Q: What does r²SCAN ΔSCF give for the metal atom (of those within 4 Å) whose 1s level changes most at an O vacancy (charge +2) in amorphous In-Ga-Zn oxide (In:Ga:Zn = 10:1:1) (remark: not checked against measurements; a learned potential made the glass; some sites aren't minima in HSE06; some sites include a lasting rearrangement of the glass)?
A: The In 3d binding energy shift scatter (1σ, 26 sites where the selected atom is In) is 0.29 eV and the Zn 2p binding energy shift scatter (1σ, 5 sites where the selected atom is Zn) is 0.24 eV.

Task: estimate the LAK ΔSCF on r²SCAN geometries result for a metal with a share of the trapped electrons at interstitial H (charge -1; with two electrons trapped on metals) in amorphous In-Ga-Zn oxide (In:Ga:Zn = 2:1:1) (remark: not checked against measurements; a learned potential made the glass; most sites may ionize in a larger cell; some sites aren't minima in HSE06; most sites include a lasting rearrangement of the glass; most sites are probably less stable than at charge +1).
Answer: In 3d binding energy shift scatter (1σ, 45 sites where the selected atom is In) 0.31 eV

Q: What does LAK ΔSCF on r²SCAN geometries give for the nearest metal to an H on metal at an O vacancy holding one H (charge +1) in amorphous In-Ga-O with In:Ga = 1:1 (remark: not checked against measurements; a learned potential made the glass; some sites aren't minima in HSE06; some sites include a lasting rearrangement of the glass)?
A: The In 3d binding energy shift scatter (1σ, 7 sites where the selected atom is In) is 0.23 eV.

Q: What does LAK ΔSCF on r²SCAN geometries give for the metal atom (of those within 4 Å) whose 1s level changes most at an O vacancy (charge +2) in amorphous 4:2:3 indium-gallium-zinc oxide (remark: not checked against measurements; a learned potential made the glass; some sites include a lasting rearrangement of the glass)?
A: The In 3d binding energy shift scatter (1σ, 11 sites where the selected atom is In) is 0.23 eV.